Q: What does rev-vdW-DF2 give for ethanethiol adsorbed on clean W(110) (coverage 0.88 per nm², intact) (remark: at best metastable, as a reacted form is lower in r2SCAN+rVV10)?
A: The shortest bond from adsorbate S to surface W is 2.44 Å.